cubic SrPtGe (001) in No. 198, 13.2 Å thin film by HSE06 hybrid DFT → DOS within ~0.2 eV of E$_{F}$ 0.279 states/eV per atom
Nb2WCrC2 in P4mm, neutral interstitial carbon (C(i)), 24 atoms per supercell by HSE06 hybrid DFT → DOS within ~0.4 eV of E$_{F}$ 0.387 states/eV per atom
VMo, (001) surface slab, approx. thickness: 12 Å, orientation: {100} (parent cubic basis), substitution: Re for outermost Mo by DFT-LDA (remark: doubtful) → vacuum work function 4.62 eV
Sc3AlN2 in P63/mmc, P substituting for N, 1 in 16 by HISS → DOS within ~0.4 eV of E$_{F}$ 0.249 states/eV per atom
monoclinic WAs$_{2}$ in No. 12, Sn incorporated on the W sublattice ($\mathrm{Sn_{W}}$), with 16.7% tin by r2SCAN meta-GGA → DOS within ~0.4 eV of E$_{F}$ 0.441 states/eV per atom
Ag2CdSnS2Se2 in Fmm2, Zn substituting for Ag, 25% Zn by HSE06 hybrid DFT → calculated widest gap in the density of states around E$_{F}$ 0.757 eV, calculated HOMO-LUMO energy gap ΔE$_{HL}$ 0.000 eV
tetragonal CuAl$_{2}$O$_{4}$ in No. 141, Cd incorporated on the Cu sublattice ($\mathrm{Cd_{Cu}}$), on 1 of 4 sublattice sites by DFT (PBEsol) → DOS within ~0.4 eV of E$_{F}$ 0.381 states/eV per atom, degree of spin polarisation around E$_{F}$ -73.84 %, total spin magnetic moment of the cell 3 μB, largest atomic spin magnetic moment 0.667 μB
Ag$_{3}$CuAl$_{2}$, (110) surface slab, thickness ≈ 9 Å, indices referred to the ordered cell, Pt substituted for the outermost Ag by HSE06 hybrid DFT (remark: doubtful) → vacuum work function 4.55 eV
SrPbAl2O6 in Fm-3m by MACE-MPA-0 (machine-learned potential) → mean atomic volume 11.3 A^3/atom
Si in Ia-3, Mo substituting for Si, 1 in 64 by DFT (PBEsol) → substitutional energy 1.72 eV
tetragonal BeSiSb$_{2}$ in No. 122 by SevenNet-l3i5+D3(BJ) (machine-learned potential) → mean atomic volume 23.8 A^3/atom
triclinic Ni$_{2}$Cu$_{13}$ (001) in No. 2, 13.9 Å thin film by vdW-DF2 → vacuum work function 4.50 eV
trigonal VMoC in No. 156 by DFT (PBEsol) → bulk modulus 261 GPa
tetragonal TiFe$_{2}$Al$_{5}$ in No. 139, Ga incorporated on the Al sublattice ($\mathrm{Ga_{Al}}$) (13-fold site), on 1 of 20 sublattice sites by r2SCAN meta-GGA (remark: doubtful: the cells may differ in a second way, such as a distortion that only some of them made, so their differences needn't come from the stated change) → substitutional energy 0.13 eV
B2 OsSi by r2SCAN meta-GGA → DOS within ~0.4 eV of E$_{F}$ 0.127 states/eV per atom
monoclinic RuRhNi$_{3}$ in No. 8 by PET-OMat-S (machine-learned potential) → G$_{VRH}$ 102.6 GPa, aggregate Young's modulus Y (VRH) 267.0 GPa, highest Γ-point phonon frequency of the simulation cell 252.3 cm^-1, isotropic Poisson ratio (VRH) 0.301, aggregate compressional wave velocity V$_{P}$ 5.868 km s⁻¹, transverse elastic wave velocity in the polycrystal 3.129 km s⁻¹